r2SCAN+rVV10 predicts that tetragonal P42/nmc ZrO2 with Ba substituting 6.25% of the cation sites and charge-compensating vacancies on 3.12% of the O sites (epitaxially strained to the (001) plane of the polar phase at 0% biaxial strain, in its own lowest-energy orientation, single Zr30Ba2O62 SQS) (remark: not checked against measurements; the tetragonal cell is distorted, and is tetragonal only on average) has a direction-averaged optical permittivity of 5.02. rev-vdW-DF2//PBE0-D3(BJ) predicts that the gas-phase reaction SiH3OCH(CH3)2 → SiH3OCHCH3 + CH3 (remark: not checked against measurements) has a reaction enthalpy at 298 K of 350.3 kJ mol⁻¹. scalar-relativistic Hartree-Fock predicts that a single gas-phase pair of neutral B and Ar atoms (ΔE = E_pair − ΣE_atom, lowest electronic state identified) (remark: not checked against measurements) has an interatomic potential at 2.2 Å of 0.907 eV, an interatomic potential at 2.4 Å of 0.547 eV, an interatomic potential at 2.6 Å of 0.320 eV, an interatomic potential at 2.8 Å of 0.183 eV and an interatomic potential at 3 Å of 0.102 eV. RPBE on r2SCAN geometries predicts that Ti on Ru's site at the coherent twin boundary on (10-11) in Ru (P63/mmc) (remark: not checked against measurements; the reference site may not be converged) has a segregation energy at the smaller site in the fault plane (negative = bound) of -0.006 eV and a ΔE_seg (most favorable site near the fault, negative = segregation favored) of -0.245 eV. HSE06 (relaxed in HSE06) gives O vacancy in amorphous In–Zn–O with a cation ratio In:Zn of 1:2 (sample-averaged, E_F = CBM, ½O2 reference) (remark: a learned potential made the glass; not checked against measurements) a formation energy of the energetically most favourable site, charge +2 of 1.66 eV and a formation energy of the energetically most favourable site, charge 0 of 2.41 eV. r²SCAN predicts that Cu on Al's site in Ni2Al3 (P-3m1) (the 1a Al site) has a defect relaxation volume (180-site supercell) of -1.6 Å3, a minimum interatomic distance between the defect atom and Ni of 2.44 Å and a Q_Bader(Cu), defect atom of -0.14 e. r2SCAN on r2SCAN+rVV10 geometries gives intact adsorbed hexafluorobutadiene on (2×2)-O_fcc/Ir(111) at θ_O = 0.25 (at a coverage of 0.98/nm²) (remark: at best metastable, as a reacted form is lower; a bond of the surface opens) an electron work function (EWF) with adsorbate of 6.28 eV. r2SCAN+rVV10 predicts that a C atom (in C9H17HfN2; bonded to H, 2 C and Hf; one of 5 alike) of the adsorbed product of the step N-H* + HfCp(NMe2)3 → N-Hf(C5H5)(NMe2)2* + HNMe2 on β-Si3N4(0001) surface with 6.0 NH2 and 6.0 NH groups per nm² (at a coverage of 0.67/nm²) (remark: the product may have lower forms) has a length of the C–H bond of 1.08 Å, a shortest C–C bond length of 1.41 Å, a d_max(C–C) of 1.42 Å, a length of the C–Hf bond of 2.54 Å and a vertical offset Δz from the highest non-H atom of the pre-adsorption surface of 4.1 Å. r²SCAN predicts that wurtzite GaN with In on 8.33% of the cation sites ((0001) film at -3% biaxial strain, one quasi-random Ga44In4N48 cell) (remark: not checked against measurements) has a static dielectric constant perpendicular to c at fixed strain of 9.15 and a clamped static relative permittivity along the c axis of 10.60. ωB97M-V//ωB97X-D3(BJ) gives the complex formed between Si(OCH3)3(CH2CH2CH3) and HOSiH2OSiH2OH in the gas phase before they react to yield Si(OCH3)2(CH2CH2CH3)(OSiH2OSiH2OH) and CH3OH (singlet; second reactant: a molecular model of a pair of neighbouring silanols; surface modeled: silica) (remark: not checked against measurements) a ΔH(298 K) relative to separated reactants of -57.1 kJ mol⁻¹. ωB97M-V/SMD//B3LYP-D4 predicts that the aqueous cleavage of the Si-F bond of Si(OSiH3)3-F (a cluster model of fluorinated SiO2) by NH3 (plus 3 explicit H2O, etchant conc. 1 M, proceeding associatively) (remark: this method missed its lab check) has a gas-phase ΔE_el part of the activation Gibbs energy at 25 °C of 7.2 kJ mol⁻¹, a continuum solvation contribution to the Gibbs energy of activation at 25 °C of -0.9 kJ mol⁻¹, a ZPE contribution to ΔG‡ at 25 °C of 17.0 kJ mol⁻¹, a ΔH‡_thermal (25 °C, excl. ZPE) of -6.5 kJ mol⁻¹ and an entropic component of the activation free energy (−TΔS, 25 °C) of 72.1 kJ mol⁻¹. harmonic transition-state theory on r2SCAN+rVV10//rev-vdW-DF2 predicts that the reaction Al(C2H5)(dmap)* → Al(dmap)* + C2H5* on Al/Ni-terminated NiAl(110) (dmap: 1-dimethylamino-2-propoxide) (remark: the same calculation in rev-vdW-DF2 missed its lab check on barriers) has a log10 of the forward rate coefficient in s⁻¹ at 200 °C of 2.0, a log10 of the forward rate coefficient in s⁻¹ at 300 °C of 3.8, a log10 of the forward rate coefficient in s⁻¹ at 400 °C of 5.1 and a base-10 logarithm of the per-site reverse rate constant in s⁻¹ at 300 °C and unit coverages of 10.1.